Simulation summary

1. freestanding (111)-oriented HfO₂ thin film 6 cation layers thick, cut from the ferroelectric orthorhombic Pca2_1 phase, polar axis c, with 1 × (OH⁻ added on the positive face and H⁺ added on the negative face), doped with 1 Si for Hf per 45 Å² cell, dopants in the outermost cation layer at the polarization's negative face: PBEsol on r2SCAN+rVV10 geometries (remark: not checked against measurements; includes a lasting rearrangement of the host) Si dopant formation energy with α-cristobalite as the source and m-HfO₂ as the sink 0.727 eV per Si